Calculated properties

Formula	Case	Method	Remark	Result
Ir(111), with a quarter layer of O in fcc hollows (2×2)	Cl atom (bonded to Si, and to Ir of the surface) of intact adsorbed SiCl4, coverage 0.98 per nm²	RPBE ΔSCF on r2SCAN+rVV10 geometries	its lab check passed, but had no case like this; at best metastable, as a reacted form is lower	binding energy Eb of the chlorine 2p3/2 level with respect to the Fermi energy after calibration to one experimental line 199.79 eV
OH-terminated amorphous SiO2 (4.1 OH nm⁻²)	Cl atom (in Cl2HOSi; bonded to Si; one of 2 alike) of the adsorbed product of the step O-SiCl3* + H2O → O-SiCl2(OH)* + HCl (earlier: SiCl4 binds at O-H and loses Cl as HCl), adsorbate coverage of 0.69 per nm²	HSE06 ΔSCF on r2SCAN+rVV10 geometries	its lab check passed, but had no case like this; one small patch, and a learned potential made the glass; the surface is metastable, as it has a lower form; the product may have lower forms	Cl 2p3/2 binding energy (referenced to the vacuum level of the adsorbate-free surface, calibrated to one measured line) 205.94 eV
bare Si(100), with buckled dimers (p(2×2))	Cl atom (in C2H6ClSi; bonded to Si) of reacted SiMe2Cl2 (split into C2H6ClSi (on Si) and Cl (on Si)), coverage 0.85 per nm²	r2SCAN ΔSCF on r2SCAN+rVV10 geometries	its lab check passed, but had no case like this; other products may be lower	Cl 2p3/2 binding energy (referenced to the vacuum level of the adsorbate-free surface, calibrated to one measured line) 204.42 eV
Al2O3 (amorphous, 7.2 surface F per nm²)	Cl atom (bonded to Ta; Cl-Ta 2.33 Å) of intact adsorbed TaCl5, adsorbate coverage of 0.90 per nm²	PBEsol ΔSCF on r2SCAN+rVV10 geometries	its lab check passed, but had no case like this; one small patch, and a learned potential made the glass; the surface is metastable, as it has a lower form; a bond of the surface opens	Cl 2p3/2 binding energy (referenced to the vacuum level of the adsorbate-free surface, calibrated to one measured line) 204.75 eV
hydroxyl-covered monoclinic HfO2(-111) with OH densities of 2.3 nm⁻² (terminal) and 2.3 nm⁻² (bridging)	Cl atom (in Cl5Si2; bonded to Si; one of 3 alike) of the adsorbed product of the step O-H* + Si2Cl6 → O-Si(SiCl3)Cl2* + HCl (SiCl3 = trichlorosilyl), adsorbate coverage of 0.76 per nm²	r2SCAN ΔSCF on r2SCAN+rVV10 geometries	its lab check passed, but had no case like this; the product may have lower forms	Cl 2p3/2 binding energy (referenced to the vacuum level of the adsorbate-free surface, calibrated to one measured line) 204.33 eV
Mo(110), with half a layer of O in threefold hollows (2×1)	Cl atom (bonded to 3 Mo of the surface) of reacted SiMe3Cl (split into C3H9Si (on O) and Cl (on Mo)), coverage 0.89 per nm²	r2SCAN ΔSCF on r2SCAN+rVV10 geometries	its lab check passed, but had no case like this; other products may be lower	binding energy Eb of the chlorine 2p3/2 level with respect to the Fermi energy after calibration to one experimental line 198.94 eV
adsorbate-free Ru(0001)	Cl atom (in ClMoO2; bonded to Mo) of the adsorbed product of the step MoO2Cl2 → MoO2Cl* + Cl*, adsorbate coverage of 0.99 per nm²	PBEsol ΔSCF on r2SCAN+rVV10 geometries	its lab check passed, but had no case like this; the product may have lower forms	binding energy Eb of the chlorine 2p3/2 level with respect to the Fermi energy after calibration to one experimental line 198.46 eV
pristine NiSi(010) in the Pnma setting with b as the smallest lattice parameter	Cl atom (in Cl2HSi; bonded to Si, and to Ni of the surface) of reacted SiHCl3 (split into Cl2HSi (on Ni and Si) and Cl (on Si)), adsorbate coverage of 0.89 per nm²	r2SCAN ΔSCF on r2SCAN+rVV10 geometries	its lab check passed, but had no case like this; the thin slab distorts; the surface is metastable, as it has a lower form; other products may be lower	binding energy Eb of the chlorine 2p3/2 level with respect to the Fermi energy after calibration to one experimental line 199.59 eV